Calculated properties

CoPS (Pca2_1, orthorhombic) / r2SCAN / shortest P–S bond length 2.15 Å / shortest Co–P bond length 2.23 Å
SnAg2GeS4 (Ama2, orthorhombic) / r2SCAN / shortest Ge–S bond length 2.21 Å / shortest Ag–S bond length 2.46 Å / shortest Sn–S bond length 2.71 Å
Nb3BaO7N (Cm, monoclinic) / r2SCAN / shortest Nb–O bond length 1.79 Å / shortest Nb–N bond length 1.91 Å / shortest Ba–O bond length 2.67 Å
YP7 (P2_1/c, monoclinic) / r2SCAN / nearest-neighbour spacing d(P–P) 2.16 Å / shortest Y–P bond length 2.95 Å
LuTi2Ga4 (I4/mmm) / r2SCAN / nearest-neighbour spacing d(Ga–Ga) 2.59 Å / nearest-neighbour spacing d(Ti–Ti) 2.76 Å / shortest Lu–Ga bond length 2.85 Å
GaCuY2 (P2_1/m, monoclinic) / r2SCAN / shortest Cu–Ga bond length 2.66 Å / shortest Y–Cu bond length 2.94 Å
SnAu2Sr (P6_3/mmc, hexagonal) / r2SCAN / shortest Au–Sn bond length 2.84 Å / shortest Sr–Au bond length 3.27 Å
NiCuBiSe3 (P2_12_12_1, orthorhombic) / r2SCAN / shortest Ni–Se bond length 2.34 Å / shortest Cu–Se bond length 2.37 Å / shortest Bi–Se bond length 2.76 Å
Ba4Au3Ge20 (Pm-3n) / r2SCAN / nearest-neighbour spacing d(Ge–Ge) 2.51 Å / shortest Au–Ge bond length 2.53 Å / shortest Ba–Ge bond length 3.44 Å
AlNi2Mg3La2 (Cm, monoclinic) / r2SCAN / shortest La–Ni bond length 2.55 Å / shortest Ni–Al bond length 2.56 Å / shortest Mg–Ni bond length 2.61 Å
In2CuIr2CoTi2 (P-4m2, tetragonal) / r2SCAN / shortest Ti–Co bond length 2.68 Å / shortest Ti–Ir bond length 2.68 Å / shortest Cu–In bond length 2.71 Å / shortest Ir–In bond length 2.71 Å
Ca4SiI4 (C2/m, monoclinic) / r2SCAN+rVV10 / shortest Ca–Si bond length 2.84 Å / shortest Ca–I bond length 3.19 Å
Ca4RhZn (C2/c) / r2SCAN / shortest Ca–Rh bond length 2.92 Å / shortest Ca–Zn bond length 3.17 Å
Y2RhSi2 (P4/mbm) / r2SCAN / nearest-neighbour spacing d(Si–Si) 2.47 Å / shortest Rh–Si bond length 2.56 Å / shortest Y–Si bond length 2.85 Å
SnSc2K2O6 (C2/m, monoclinic) / r2SCAN / shortest Sn–O bond length 2.08 Å / shortest Sc–O bond length 2.12 Å / shortest K–O bond length 2.75 Å
Sc2GaGe (P21/m) / r2SCAN / shortest Ga–Ge bond length 2.55 Å / shortest Sc–Ga bond length 2.80 Å / shortest Sc–Ge bond length 2.81 Å